{"compound": "diamond cubic silicon", "space_group": "Fd-3m", "system": "(S_{Si}–Ni_{i}) defect complex, net spin 0 μB at charge 0 and 1 μB at charge -1, in a metastable form at charge 0", "method": "r²SCAN", "remark": "it has rearranged away from the named sites", "mass-weighted displacement ΔQ between the charge states (0/-1) [amu^½ Å]": 1.25, "largest displacement of an atom between the charge states (0/-1) [Å]": 0.08}